DFT results

PET-MAD-S 1.6 (machine-learned potential) predicts that hexagonal Li2Ba2CS in No. 187 has a bulk modulus of 40 GPa.

PBE+D3(BJ) predicts that cubic Sr3AsBi in No. 221 has a bulk modulus of 30 GPa.

LDA gives CuPt-ordered GaInP2 a bulk modulus of 75 GPa.

MACE-MPA-0 (machine-learned potential) gives cubic HfSiO4 in No. 216 a bulk modulus of 107 GPa.